When wurtzite gallium phosphide [P63mc] is calculated with MACE-MPA-0 (machine-learned potential), the energy relative to the zinc blende structure is 8.04 meV/atom.